compound, symmetry, method, mass per unit volume [g/cm³], energy relative to competing phases [meV per atom], cohesive energy [eV per atom], N(EF) [per eV per atom]
Ba2FeCu3As4, P42/mcm, r2SCAN, 6.43, 6, 3.84, 0.36